Computed values

PdPS in Pbcn, p-type transport by HSE06 + SOC -> 600 K Seebeck coefficient when doped to 1e+18 carriers per cubic centimeter 779 uV/K, 600 K Seebeck coefficient when doped to 1e+19 carriers per cubic centimeter 581 uV/K, 600 K Seebeck coefficient when doped to 1e+20 carriers per cubic centimeter 382 uV/K, 600 K Seebeck coefficient when doped to 1e+21 carriers per cubic centimeter 181 uV/K
Rb2Si2O5 in C2/c, n-type carriers by HSE06 + SOC -> 600 K Seebeck coefficient when doped to 1e+18 carriers per cubic centimeter -493 uV/K, 600 K Seebeck coefficient when doped to 1e+19 carriers per cubic centimeter -298 uV/K, 600 K Seebeck coefficient when doped to 1e+20 carriers per cubic centimeter -124 uV/K
RhAsTe in P213, electrons by r²SCAN + SOC (remark: The undoped crystal's own electrons and holes change the coefficient by 10 μV/K or more up to 10¹⁸ per cm³ at 600 K and up to 10²⁰ at 900 K, and the second set's often at heavier doping and lower temperature too. Those values, of which some even have their sign reversed, hang on the gap, and on giving electrons and holes the same relaxation time. r2SCAN usually makes a gap too narrow. HSE06 gives these bands a gap of 0.96 eV) -> 600 K Seebeck coefficient when doped to 1e+18 carriers per cubic centimeter -328 uV/K, 600 K Seebeck coefficient when doped to 1e+19 carriers per cubic centimeter -545 uV/K, 600 K Seebeck coefficient when doped to 1e+20 carriers per cubic centimeter -355 uV/K, 600 K Seebeck coefficient when doped to 1e+21 carriers per cubic centimeter -166 uV/K
chalcopyrite AlGaAs2, n-type carriers by HSE06 + SOC -> 600 K Seebeck coefficient when doped to 1e+18 carriers per cubic centimeter -598 uV/K, 600 K Seebeck coefficient when doped to 1e+19 carriers per cubic centimeter -401 uV/K, 600 K Seebeck coefficient when doped to 1e+20 carriers per cubic centimeter -217 uV/K, 600 K Seebeck coefficient when doped to 1e+21 carriers per cubic centimeter -91 uV/K
Cu3NbO4 in I-42m, holes by r²SCAN + SOC (remark: The undoped crystal's own electrons and holes change the coefficient by 10 μV/K or more up to 10²¹ per cm³ at 300 K, up to 10²¹ at 600 K and up to 10²¹ at 900 K, and the second set's often at heavier doping and lower temperature too. Those values, of which some even have their sign reversed, hang on the overlap, and on giving electrons and holes the same relaxation time. r2SCAN can close a real gap. HSE06 gives these bands a gap of 1.35 eV) -> 600 K Seebeck coefficient when doped to 1e+18 carriers per cubic centimeter -71 uV/K, 600 K Seebeck coefficient when doped to 1e+19 carriers per cubic centimeter -70 uV/K, 600 K Seebeck coefficient when doped to 1e+20 carriers per cubic centimeter -58 uV/K, 600 K Seebeck coefficient when doped to 1e+21 carriers per cubic centimeter 68 uV/K
AgBO2 in I-42d, p-type transport by r²SCAN + SOC -> 600 K Seebeck coefficient when doped to 1e+18 carriers per cubic centimeter 861 uV/K, 600 K Seebeck coefficient when doped to 1e+19 carriers per cubic centimeter 663 uV/K, 600 K Seebeck coefficient when doped to 1e+20 carriers per cubic centimeter 465 uV/K, 600 K Seebeck coefficient when doped to 1e+21 carriers per cubic centimeter 273 uV/K
TlAlSe2 in I4/mcm, electrons by HSE06 + SOC -> 600 K Seebeck coefficient when doped to 1e+18 carriers per cubic centimeter -438 uV/K, 600 K Seebeck coefficient when doped to 1e+19 carriers per cubic centimeter -247 uV/K, 600 K Seebeck coefficient when doped to 1e+20 carriers per cubic centimeter -99 uV/K
tetragonal AuCsBr3 perovskite in I4/mmm, n-type carriers by r²SCAN + SOC (remark: The undoped crystal's own electrons and holes change the coefficient by 10 μV/K or more up to 10¹⁹ per cm³ at 600 K and up to 10¹⁹ at 900 K, and the second set's often at heavier doping and lower temperature too. Those values hang on the gap, and on giving electrons and holes the same relaxation time. r2SCAN usually makes a gap too narrow. HSE06 gives these bands a gap of 0.72 eV) -> 600 K Seebeck coefficient when doped to 1e+18 carriers per cubic centimeter -163 uV/K, 600 K Seebeck coefficient when doped to 1e+19 carriers per cubic centimeter -340 uV/K, 600 K Seebeck coefficient when doped to 1e+20 carriers per cubic centimeter -166 uV/K, 600 K Seebeck coefficient when doped to 1e+21 carriers per cubic centimeter -35 uV/K
ZnCu2SiTe2Se2 in Fmm2, p-type transport by r²SCAN + SOC (remark: The undoped crystal's own electrons and holes change the coefficient by 10 μV/K or more up to 10¹⁹ per cm³ at 600 K and up to 10¹⁹ at 900 K, and the second set's often at heavier doping and lower temperature too. Those values, of which some even have their sign reversed, hang on the gap, and on giving electrons and holes the same relaxation time. r2SCAN usually makes a gap too narrow. HSE06 gives these bands a gap of 0.85 eV) -> 600 K Seebeck coefficient when doped to 1e+18 carriers per cubic centimeter 85 uV/K, 600 K Seebeck coefficient when doped to 1e+19 carriers per cubic centimeter 358 uV/K, 600 K Seebeck coefficient when doped to 1e+20 carriers per cubic centimeter 217 uV/K, 600 K Seebeck coefficient when doped to 1e+21 carriers per cubic centimeter 102 uV/K
Sr2RhTaO6 in I4/m, holes by HSE06 + SOC -> 600 K Seebeck coefficient when doped to 1e+18 carriers per cubic centimeter 806 uV/K, 600 K Seebeck coefficient when doped to 1e+19 carriers per cubic centimeter 608 uV/K, 600 K Seebeck coefficient when doped to 1e+20 carriers per cubic centimeter 410 uV/K, 600 K Seebeck coefficient when doped to 1e+21 carriers per cubic centimeter 218 uV/K
Cd8Te7Se in F-43m, holes by r²SCAN + SOC (remark: The undoped crystal's own electrons and holes change the coefficient by 10 μV/K or more up to 10¹⁸ per cm³ at 900 K, and the second set's often at heavier doping and lower temperature too. Those values hang on the gap, and on giving electrons and holes the same relaxation time. r2SCAN usually makes a gap too narrow. HSE06 gives these bands a gap of 1.12 eV) -> 600 K Seebeck coefficient when doped to 1e+18 carriers per cubic centimeter 568 uV/K, 600 K Seebeck coefficient when doped to 1e+19 carriers per cubic centimeter 372 uV/K, 600 K Seebeck coefficient when doped to 1e+20 carriers per cubic centimeter 186 uV/K, 600 K Seebeck coefficient when doped to 1e+21 carriers per cubic centimeter 56 uV/K
PtCaF6 in R-3, p-type transport by HSE06 + SOC (remark: The holes are so heavy that they may hop rather than move in bands, which the calculation assumes) -> 600 K Seebeck coefficient when doped to 1e+18 carriers per cubic centimeter 850 uV/K, 600 K Seebeck coefficient when doped to 1e+19 carriers per cubic centimeter 652 uV/K, 600 K Seebeck coefficient when doped to 1e+20 carriers per cubic centimeter 453 uV/K, 600 K Seebeck coefficient when doped to 1e+21 carriers per cubic centimeter 252 uV/K
ErNaCs2Cl6 in Fm-3m, p-type transport by HSE06 -> 600 K Seebeck coefficient when doped to 1e+18 carriers per cubic centimeter 801 uV/K, 600 K Seebeck coefficient when doped to 1e+19 carriers per cubic centimeter 603 uV/K, 600 K Seebeck coefficient when doped to 1e+20 carriers per cubic centimeter 404 uV/K, 600 K Seebeck coefficient when doped to 1e+21 carriers per cubic centimeter 206 uV/K
Zn2Li3SbO6 in C2/m, n-type carriers by r²SCAN + SOC -> 600 K Seebeck coefficient when doped to 1e+18 carriers per cubic centimeter -475 uV/K, 600 K Seebeck coefficient when doped to 1e+19 carriers per cubic centimeter -280 uV/K, 600 K Seebeck coefficient when doped to 1e+20 carriers per cubic centimeter -112 uV/K
AlSmGe in I41md, n-type carriers by r²SCAN + SOC (remark: The undoped crystal's own electrons and holes change the coefficient by 10 μV/K or more up to 10²⁰ per cm³ at 300 K, up to 10²⁰ at 600 K and up to 10²¹ at 900 K, and the second set's often at heavier doping and lower temperature too. Those values, of which some even have their sign reversed, hang on the overlap, and on giving electrons and holes the same relaxation time. r2SCAN can close a real gap. In the DFT code and without spin-orbit coupling, HSE06 gives these bands no gap) -> 600 K Seebeck coefficient when doped to 1e+18 carriers per cubic centimeter 3 uV/K, 600 K Seebeck coefficient when doped to 1e+19 carriers per cubic centimeter -1 uV/K, 600 K Seebeck coefficient when doped to 1e+20 carriers per cubic centimeter -42 uV/K, 600 K Seebeck coefficient when doped to 1e+21 carriers per cubic centimeter -92 uV/K
AgSrSeF in P4/nmm, p-type transport by HSE06 + SOC -> 600 K Seebeck coefficient when doped to 1e+18 carriers per cubic centimeter 639 uV/K, 600 K Seebeck coefficient when doped to 1e+19 carriers per cubic centimeter 442 uV/K, 600 K Seebeck coefficient when doped to 1e+20 carriers per cubic centimeter 253 uV/K, 600 K Seebeck coefficient when doped to 1e+21 carriers per cubic centimeter 108 uV/K
Ti4SnO10 in P-1, electrons by r²SCAN + SOC -> 600 K Seebeck coefficient when doped to 1e+18 carriers per cubic centimeter -712 uV/K, 600 K Seebeck coefficient when doped to 1e+19 carriers per cubic centimeter -514 uV/K, 600 K Seebeck coefficient when doped to 1e+20 carriers per cubic centimeter -319 uV/K, 600 K Seebeck coefficient when doped to 1e+21 carriers per cubic centimeter -146 uV/K
Y6TeO12 in R-3, p-type transport by r²SCAN + SOC -> 600 K Seebeck coefficient when doped to 1e+18 carriers per cubic centimeter 826 uV/K, 600 K Seebeck coefficient when doped to 1e+19 carriers per cubic centimeter 628 uV/K, 600 K Seebeck coefficient when doped to 1e+20 carriers per cubic centimeter 429 uV/K, 600 K Seebeck coefficient when doped to 1e+21 carriers per cubic centimeter 231 uV/K
CsYZnSe3 in Cmcm, electrons by r²SCAN + SOC -> 600 K Seebeck coefficient when doped to 1e+18 carriers per cubic centimeter -598 uV/K, 600 K Seebeck coefficient when doped to 1e+19 carriers per cubic centimeter -400 uV/K, 600 K Seebeck coefficient when doped to 1e+20 carriers per cubic centimeter -210 uV/K, 600 K Seebeck coefficient when doped to 1e+21 carriers per cubic centimeter -69 uV/K
Sn2TiBa3O9 in P-3m1, n-type carriers by r²SCAN + SOC -> 600 K Seebeck coefficient when doped to 1e+18 carriers per cubic centimeter -665 uV/K, 600 K Seebeck coefficient when doped to 1e+19 carriers per cubic centimeter -469 uV/K, 600 K Seebeck coefficient when doped to 1e+20 carriers per cubic centimeter -292 uV/K, 600 K Seebeck coefficient when doped to 1e+21 carriers per cubic centimeter -176 uV/K
SnGe7Te8 in R3m, n-type carriers by r²SCAN + SOC (remark: The undoped crystal's own electrons and holes change the coefficient by 10 μV/K or more up to 10¹⁹ per cm³ at 600 K and up to 10¹⁹ at 900 K, and the second set's often at heavier doping and lower temperature too. Those values, of which some even have their sign reversed, hang on the gap, and on giving electrons and holes the same relaxation time. r2SCAN usually makes a gap too narrow. HSE06 gives these bands a gap of 0.53 eV) -> 600 K Seebeck coefficient when doped to 1e+18 carriers per cubic centimeter -169 uV/K, 600 K Seebeck coefficient when doped to 1e+19 carriers per cubic centimeter -340 uV/K, 600 K Seebeck coefficient when doped to 1e+20 carriers per cubic centimeter -193 uV/K, 600 K Seebeck coefficient when doped to 1e+21 carriers per cubic centimeter -114 uV/K
Hg2MgS3 in Imm2, n-type carriers by HSE06 + SOC -> 600 K Seebeck coefficient when doped to 1e+18 carriers per cubic centimeter -351 uV/K, 600 K Seebeck coefficient when doped to 1e+19 carriers per cubic centimeter -169 uV/K, 600 K Seebeck coefficient when doped to 1e+20 carriers per cubic centimeter -53 uV/K
Sc2Ba3F12 in P4/mbm, p-type transport by r²SCAN + SOC (remark: The holes are so heavy that they may hop rather than move in bands, which the calculation assumes) -> 600 K Seebeck coefficient when doped to 1e+18 carriers per cubic centimeter 807 uV/K, 600 K Seebeck coefficient when doped to 1e+19 carriers per cubic centimeter 609 uV/K, 600 K Seebeck coefficient when doped to 1e+20 carriers per cubic centimeter 411 uV/K, 600 K Seebeck coefficient when doped to 1e+21 carriers per cubic centimeter 218 uV/K
La2TeO6 in P212121, n-type carriers by HSE06 + SOC -> 600 K Seebeck coefficient when doped to 1e+18 carriers per cubic centimeter -526 uV/K, 600 K Seebeck coefficient when doped to 1e+19 carriers per cubic centimeter -330 uV/K, 600 K Seebeck coefficient when doped to 1e+20 carriers per cubic centimeter -149 uV/K, 600 K Seebeck coefficient when doped to 1e+21 carriers per cubic centimeter -27 uV/K
CoTaSi in Pnma, n-type carriers by r²SCAN + SOC (remark: The undoped crystal's own electrons and holes change the coefficient by 10 μV/K or more up to 10²¹ per cm³ at 300 K, up to 10²¹ at 600 K and up to 10²¹ at 900 K, and the second set's often at heavier doping and lower temperature too. Those values, of which some even have their sign reversed, hang on the overlap, and on giving electrons and holes the same relaxation time. HSE06 gives these bands no gap) -> 600 K Seebeck coefficient when doped to 1e+18 carriers per cubic centimeter -2 uV/K, 600 K Seebeck coefficient when doped to 1e+19 carriers per cubic centimeter -3 uV/K, 600 K Seebeck coefficient when doped to 1e+20 carriers per cubic centimeter -4 uV/K, 600 K Seebeck coefficient when doped to 1e+21 carriers per cubic centimeter -22 uV/K
AgSbF6 in Ia-3, p-type transport by HSE06 + SOC (remark: The holes are so heavy that they may hop rather than move in bands, which the calculation assumes) -> 600 K Seebeck coefficient when doped to 1e+18 carriers per cubic centimeter 827 uV/K, 600 K Seebeck coefficient when doped to 1e+19 carriers per cubic centimeter 628 uV/K, 600 K Seebeck coefficient when doped to 1e+20 carriers per cubic centimeter 430 uV/K, 600 K Seebeck coefficient when doped to 1e+21 carriers per cubic centimeter 231 uV/K
GeP3 in R-3m, n-type carriers by r²SCAN + SOC (remark: The undoped crystal's own electrons and holes change the coefficient by 10 μV/K or more up to 10²¹ per cm³ at 300 K, up to 10²¹ at 600 K and up to 10²¹ at 900 K, and the second set's often at heavier doping and lower temperature too. Those values, of which some even have their sign reversed, hang on the overlap, and on giving electrons and holes the same relaxation time. r2SCAN can close a real gap. HSE06 gives these bands no gap) -> 600 K Seebeck coefficient when doped to 1e+18 carriers per cubic centimeter 6 uV/K, 600 K Seebeck coefficient when doped to 1e+19 carriers per cubic centimeter 6 uV/K, 600 K Seebeck coefficient when doped to 1e+20 carriers per cubic centimeter 6 uV/K, 600 K Seebeck coefficient when doped to 1e+21 carriers per cubic centimeter 7 uV/K
HgAg2SiS4 in I-42m, n-type carriers by HSE06 + SOC -> 600 K Seebeck coefficient when doped to 1e+18 carriers per cubic centimeter -390 uV/K, 600 K Seebeck coefficient when doped to 1e+19 carriers per cubic centimeter -202 uV/K, 600 K Seebeck coefficient when doped to 1e+20 carriers per cubic centimeter -70 uV/K
SrBa3Si2 in Pmc21, p-type transport by r²SCAN + SOC (remark: The undoped crystal's own electrons and holes change the coefficient by 10 μV/K or more up to 10¹⁹ per cm³ at 600 K and up to 10²⁰ at 900 K, and the second set's often at heavier doping and lower temperature too. Those values, of which some even have their sign reversed, hang on the gap, and on giving electrons and holes the same relaxation time. r2SCAN usually makes a gap too narrow. HSE06 gives these bands a gap of 0.60 eV) -> 600 K Seebeck coefficient when doped to 1e+18 carriers per cubic centimeter 107 uV/K, 600 K Seebeck coefficient when doped to 1e+19 carriers per cubic centimeter 405 uV/K, 600 K Seebeck coefficient when doped to 1e+20 carriers per cubic centimeter 244 uV/K, 600 K Seebeck coefficient when doped to 1e+21 carriers per cubic centimeter 112 uV/K
Sn3SrSe4 in Pm, p-type transport by r²SCAN + SOC (remark: The undoped crystal's own electrons and holes change the coefficient by 10 μV/K or more up to 10¹⁸ per cm³ at 900 K, and the second set's often at heavier doping and lower temperature too. Those values hang on the gap, and on giving electrons and holes the same relaxation time. r2SCAN usually makes a gap too narrow. HSE06 gives these bands a gap of 0.83 eV) -> 600 K Seebeck coefficient when doped to 1e+18 carriers per cubic centimeter 468 uV/K, 600 K Seebeck coefficient when doped to 1e+19 carriers per cubic centimeter 274 uV/K, 600 K Seebeck coefficient when doped to 1e+20 carriers per cubic centimeter 108 uV/K, 600 K Seebeck coefficient when doped to 1e+21 carriers per cubic centimeter 65 uV/K
SmTlSe2 in R-3m, n-type carriers by r²SCAN + SOC -> 600 K Seebeck coefficient when doped to 1e+18 carriers per cubic centimeter -708 uV/K, 600 K Seebeck coefficient when doped to 1e+19 carriers per cubic centimeter -509 uV/K, 600 K Seebeck coefficient when doped to 1e+20 carriers per cubic centimeter -312 uV/K, 600 K Seebeck coefficient when doped to 1e+21 carriers per cubic centimeter -124 uV/K
Na2ZnGe in Cmcm, electrons by r²SCAN + SOC (remark: The undoped crystal's own electrons and holes change the coefficient by 10 μV/K or more up to 10²⁰ per cm³ at 300 K, up to 10²⁰ at 600 K and up to 10²⁰ at 900 K, and the second set's often at heavier doping and lower temperature too. Those values hang on the overlap, and on giving electrons and holes the same relaxation time. r2SCAN can close a real gap. HSE06 gives these bands no gap) -> 600 K Seebeck coefficient when doped to 1e+18 carriers per cubic centimeter -49 uV/K, 600 K Seebeck coefficient when doped to 1e+19 carriers per cubic centimeter -52 uV/K, 600 K Seebeck coefficient when doped to 1e+20 carriers per cubic centimeter -74 uV/K, 600 K Seebeck coefficient when doped to 1e+21 carriers per cubic centimeter -61 uV/K